Compound & Case & Functional & Remark & Result \\
\hline
HfO$_{2}$, polar orthorhombic phase (Pca21) & monodomain (001) film at a biaxial strain of -1%, Voigt axes set with 1 on the long axis and 3 on the polarization vector counted from the fluorite structure & DFT (PBEsol) & not checked against measurements & e$_{33}$ -1.05 C m⁻²; e$_{31}$ -1.16 C m⁻²; e$_{32}$ -1.38 C m⁻²; e$_{15}$ -0.12 C m⁻²; e$_{24}$ 0.75 C m⁻² \\
Tb-substituted polar orthorhombic Hf$_{0.5}$Zr$_{0.5}$O$_{2}$ with Tb on 12.5% of cation sites and 3.12% of the O sites vacant to compensate it & stress-free, one Hf$_{14}$Zr$_{14}$Tb$_{4}$O$_{62}$ SQS, monodomain, 1 = long axis, 3 = polarization direction with fluorite as the nonpolar reference & DFT (LDA) & not checked against measurements; functionals disagree widely & e$_{33}$ -0.87 C m⁻² \\
(Be, Hf)-codoped w-AlN with Be on 8.33% and Hf on 8.33% of cation sites & stress-free, Al$_{40}$Be$_{4}$Hf$_{4}$N$_{48}$ SQS supercell, one configuration, monodomain & hybrid DFT (HSE06) & not checked against measurements & e$_{33}$ 1.65 C m⁻²; e$_{31}$ -0.73 C m⁻²; e$_{15}$ -0.27 C m⁻²; e31,f -1.38 C m⁻² \\
polar orthorhombic (Pca21) ZrO2 with La on 6.25% of the cation sites, Y on 6.25% of the cation sites and compensating vacancies on 3.12% of the O sites & stress-free, one quasi-random Zr28La2Y2O62 cell, single domain, axis 1 the long one and 3 along the polarization as counted from fluorite & hybrid DFT (HSE06) & not checked against measurements; the polar phase is strongly distorted; functionals disagree widely & e$_{33}$ -0.18 C m⁻² \\
polar orthorhombic ZrO$_{2}$ (space group 29) with a cation-site Ge fraction of 6.25% & Zr$_{30}$Ge$_{2}$O$_{64}$ SQS (one configuration), (111) film, in-plane strain +2% biaxial, single domain, long axis labelled 1, polarization axis labelled 3 with its sense taken from the fluorite parent & DFT (PBEsol) & not checked against measurements & e$_{33}$ -2.10 C m⁻²; e$_{31}$ -2.81 C m⁻²; e$_{32}$ -2.46 C m⁻²; e$_{15}$ -0.46 C m⁻²; e$_{24}$ 1.02 C m⁻² \\
wurtzite Al$_{0.83}$Sc$_{0.17}$N alloyed with In at 8.33% of the cation sites & stress-free, Al$_{36}$Sc$_{8}$In$_{4}$N$_{48}$ SQS supercell, one configuration, monodomain & DFT (r2SCAN) & not checked against measurements & e$_{33}$ 1.78 C m⁻²; e$_{31}$ -0.64 C m⁻²; e$_{15}$ -0.30 C m⁻²; e31,f -1.38 C m⁻² \\
(Mg, Hf)-codoped w-AlN with Mg on 8.33% and Hf on 8.33% of cation sites & (0001) layer biaxially strained by -2%, one quasi-random Al$_{40}$Mg$_{4}$Hf$_{4}$N$_{48}$ structure, one polar domain & DFT (PBEsol) & not checked against measurements & e$_{33}$ 1.54 C m⁻²; e$_{31}$ -0.78 C m⁻²; e$_{15}$ -0.48 C m⁻²; e31,f -1.33 C m⁻² \\
polar orthorhombic HfO$_{2}$ (space group 29) with a cation-site Sn fraction of 6.25% & Hf$_{30}$Sn$_{2}$O$_{64}$ SQS (one configuration), (001) film, in-plane strain -2% biaxial, single domain, long axis labelled 1, polarization axis labelled 3 with its sense taken from the fluorite parent & DFT (r2SCAN) & not checked against measurements & e$_{33}$ -0.80 C m⁻²; e$_{31}$ -1.28 C m⁻²; e$_{32}$ -1.48 C m⁻²; e$_{15}$ -0.14 C m⁻²; e$_{24}$ 0.70 C m⁻² \\
w-GaN with 12.5% Hf and 4.17% compensating vacancies on the cation sublattice & stress-free, Ga$_{40}$Hf$_{6}$N$_{48}$ SQS supercell, one configuration, monodomain & DFT (PBEsol) & not checked against measurements & e$_{33}$ 1.30 C m⁻²; e$_{31}$ -0.37 C m⁻²; e$_{15}$ -0.25 C m⁻²; e31,f -0.83 C m⁻² \\
wurtzite AlN with Er on 50% of the cation sites & stress-free, one quasi-random Al24Er24N48 cell, single domain & DFT (PBEsol) & not checked against measurements & e$_{33}$ 2.74 C m⁻²; e$_{31}$ -0.70 C m⁻²; e$_{15}$ -0.22 C m⁻²; e31,f -2.71 C m⁻² \\
wurtzite GaN alloyed with B at 16.7% of the cation sites & (0001) layer biaxially strained by -2%, one quasi-random Ga$_{40}$B$_{8}$N$_{48}$ structure, one polar domain & DFT (r2SCAN) & not checked against measurements & e$_{33}$ -0.17 C m⁻²; e$_{31}$ -0.57 C m⁻²; e$_{15}$ -0.34 C m⁻²; e31,f -0.53 C m⁻² \\
wurtzite Al$_{0.67}$Sc$_{0.33}$N alloyed with La at 16.7% of the cation sites & stress-free, Al$_{24}$Sc$_{16}$La$_{8}$N$_{48}$ SQS supercell, one configuration, monodomain & DFT (LDA) & not checked against measurements & e$_{33}$ 2.35 C m⁻²; e$_{31}$ -0.76 C m⁻²; e$_{15}$ -0.55 C m⁻²; e31,f -2.25 C m⁻² \\
polar orthorhombic (Pca21) HfO2 with Al on 6.25% of the cation sites, compensating vacancies on 1.56% of the O sites and uncompensated vacancies on 1.56% of the O sites & stress-free, one quasi-random Hf30Al2O62 cell, single domain, axis 1 the long one and 3 along the polarization as counted from fluorite & DFT (LDA) & not checked against measurements & e$_{33}$ -1.26 C m⁻²; e$_{31}$ -1.08 C m⁻²; e$_{32}$ -1.17 C m⁻²; e$_{15}$ -0.17 C m⁻²; e$_{24}$ 0.86 C m⁻² \\
wurtzite GaN alloyed with La at 33.3% of the cation sites & stress-free, Ga$_{32}$La$_{16}$N$_{48}$ SQS supercell, one configuration, monodomain & DFT (PBEsol) & not checked against measurements & e$_{33}$ 1.14 C m⁻²; e$_{31}$ -1.12 C m⁻²; e$_{15}$ -0.76 C m⁻²; e31,f -1.69 C m⁻² \\
polar orthorhombic (Pca21) ZrO2 with N on 1.56% of the anion sites and F on 1.56% of the anion sites & mechanically free, Zr$_{32}$O$_{62}$NF cell, monodomain, long axis as 1, polarization as 3, sign of P taken from the fluorite reference & DFT (r2SCAN) & not checked against measurements & e$_{33}$ -1.33 C m⁻²; e$_{31}$ -1.86 C m⁻²; e$_{32}$ -1.82 C m⁻²; e$_{15}$ -0.31 C m⁻²; e$_{24}$ 0.70 C m⁻² \\
ZrO$_{2}$:(Sc,F) in the polar Pca2₁ phase, 6.25% cation-site Sc and 3.12% anion-site F & stress-free, one Zr$_{30}$Sc$_{2}$O$_{62}$F$_{2}$ SQS, monodomain, 1 = long axis, 3 = polarization direction with fluorite as the nonpolar reference & hybrid DFT (HSE06) & not checked against measurements & e$_{33}$ -1.29 C m⁻²; e$_{31}$ -1.98 C m⁻²; e$_{32}$ -1.73 C m⁻²; e$_{15}$ -0.35 C m⁻²; e$_{24}$ 0.57 C m⁻² \\
(Be, Si)-codoped w-GaN with Be on 16.7% and Si on 16.7% of cation sites & stress-free, Ga$_{32}$Be$_{8}$Si$_{8}$N$_{48}$ SQS supercell, one configuration, monodomain & DFT (PBEsol) & not checked against measurements & e$_{33}$ 0.66 C m⁻²; e$_{31}$ -0.29 C m⁻²; e$_{15}$ -0.20 C m⁻²; e31,f -0.45 C m⁻² \\
ZrO$_{2}$:(Ta,N) in the polar Pca2₁ phase, 12.5% cation-site Ta and 6.25% anion-site N & stress-free, one Zr$_{28}$Ta$_{4}$O$_{60}$N$_{4}$ SQS, monodomain, 1 = long axis, 3 = polarization direction with fluorite as the nonpolar reference & hybrid DFT (HSE06) & not checked against measurements & e$_{33}$ -1.31 C m⁻²; e$_{31}$ -2.45 C m⁻²; e$_{32}$ -1.90 C m⁻²; e$_{15}$ -0.44 C m⁻²; e$_{24}$ 0.73 C m⁻² \\
wurtzite Al$_{0.67}$Sc$_{0.33}$N with 4.17% of the anions replaced by As & stress-free, Al$_{32}$Sc$_{16}$N$_{46}$As$_{2}$ SQS supercell, one configuration, monodomain & DFT (r2SCAN) & not checked against measurements & e$_{33}$ 1.95 C m⁻²; e$_{31}$ -0.58 C m⁻²; e$_{15}$ -0.24 C m⁻²; e31,f -1.51 C m⁻² \\
wurtzite AlN with Zn on 8.33% of the cation sites and Ti on 8.33% of the cation sites & (0001) film at -3% biaxial strain, one quasi-random Al40Zn4Ti4N48 cell, single domain & DFT (LDA) & not checked against measurements & e$_{33}$ 1.22 C m⁻²; e$_{31}$ -0.81 C m⁻²; e$_{15}$ -0.52 C m⁻²; e31,f -1.20 C m⁻² \\
polar orthorhombic Hf$_{0.5}$Zr$_{0.5}$O$_{2}$ (No. 29) with 3.12% of the anions replaced by N and 1.56% of the O sites vacant to balance charge & Hf$_{16}$Zr$_{16}$O$_{61}$N$_{2}$ SQS (one configuration), (001) film, in-plane strain +2% biaxial, single domain, long axis labelled 1, polarization axis labelled 3 with its sense taken from the fluorite parent & DFT (r2SCAN) & not checked against measurements & e$_{33}$ -1.72 C m⁻²; e$_{31}$ -3.03 C m⁻²; e$_{32}$ -1.84 C m⁻²; e$_{15}$ -0.57 C m⁻²; e$_{24}$ 0.46 C m⁻² \\
wurtzite GaN alloyed with Sc at 16.7% of the cation sites & stress-free, Ga$_{40}$Sc$_{8}$N$_{48}$ SQS supercell, one configuration, monodomain & DFT (r2SCAN) & not checked against measurements & e$_{33}$ 1.13 C m⁻²; e$_{31}$ -0.46 C m⁻²; e$_{15}$ -0.26 C m⁻²; e31,f -0.87 C m⁻² \\
wurtzite AlN with Dy on 25% of the cation sites & stress-free, one quasi-random Al36Dy12N48 cell, single domain & DFT (PBEsol) & not checked against measurements & e$_{33}$ 1.95 C m⁻²; e$_{31}$ -0.75 C m⁻²; e$_{15}$ -0.41 C m⁻²; e31,f -1.68 C m⁻² \\
(Ca, Ti)-codoped w-AlN with Ca on 16.7% and Ti on 16.7% of cation sites & (0001) layer biaxially strained by -2%, one quasi-random Al$_{32}$Ca$_{8}$Ti$_{8}$N$_{48}$ structure, one polar domain & DFT (LDA) & not checked against measurements & e$_{33}$ 1.33 C m⁻²; e$_{31}$ -0.73 C m⁻²; e$_{15}$ -0.47 C m⁻²; e31,f -1.35 C m⁻² \\